Computed values

When the (110) surface of Sc3In2N5 (I4/mmm) (4.6 Å film) is calculated with PET-MAD-S 1.6 (machine-learned potential), the surface energy per unit area is 1.13 J/m2. We ran MACE-MPA-0 (machine-learned potential) on a (100)-oriented tetragonal strontium lanthanum gallate surface (I4mm, no. 107) (7.7 Å film) and found that its surface energy per unit area is 0.95 J/m2. When a (0001)-oriented hcp iridium surface (P6$_{3}$/mmc, no. 194) (20.0 Å film) is calculated with MEAM (force field), the surface energy per unit area is 2.75 J/m2. We ran MACE-MPA-0 (machine-learned potential) on a (100)-oriented orthorhombic Mn$_{2}$CoNiP$_{2}$ surface (Pmn2$_{1}$, no. 31) (3.4 Å film) and found that its surface energy per unit area is 1.84 J/m2. We ran PBE on the (110) surface of B2 RuAl (Pm-3m) (8.4 Å film) (remark: doubtful: it includes the strain energy of another functional's geometry) and found that its surface energy per unit area is 2.22 J/m2. We ran PBEsol on the (110) surface of LiI (Fm-3m) (8.4 Å film) and found that its surface energy per unit area is 0.21 J/m2. When a (10-10)-oriented trigonal MnFeTe$_{2}$ surface (P-3m1, no. 164) (7.0 Å film) is calculated with LDA (remark: doubtful: it includes the strain energy of another functional's geometry), the surface energy per unit area is 0.87 J/m2. When the (110) surface of AlSb (F-43m) (10.9 Å film) is calculated with RPBE (remark: doubtful: it includes the strain energy of another functional's geometry), the surface energy per unit area is 0.46 J/m2. When a (010)-oriented orthorhombic ordered Zr$_{0.25}$Ti$_{1.75}$N surface (Amm2, no. 38) (10.5 Å film) is calculated with revPBE (remark: doubtful: it includes the strain energy of another functional's geometry), the surface energy per unit area is 2.29 J/m2. When a (100)-oriented orthorhombic Co$_{3}$Pd surface (Imm2, no. 44) (6.4 Å film) is calculated with SevenNet-0 (machine-learned potential), the surface energy per unit area is 2.12 J/m2. We ran rev-vdW-DF2 on a (100)-oriented tetragonal Sr$_{2}$ZrSnO$_{6}$ surface (P4/mbm, no. 127) (8.7 Å film) (remark: doubtful: it includes the strain energy of another functional's geometry) and found that its surface energy per unit area is 1.31 J/m2. When a (110)-oriented tetragonal TiTaRu$_{2}$ surface (P4/mmm, no. 123) (8.7 Å film) is calculated with PBEsol, the surface energy per unit area is 2.53 J/m2.